| compound | space group | case | theory | remark | substitution energy [eV] |
|---|---|---|---|---|---|
| O8 W2 Zr1 | Pmn21 | tantalum replacing zirconium, 1 in 4 | BLYP | doubtful: it includes the strain energy of another functional's geometry | 2.60 |
| Te4 Zr5 | I4/m | sodium replacing zirconium (12-fold site), 1 in 15 | HSE | doubtful: it includes the strain energy of another functional's geometry | 1.77 |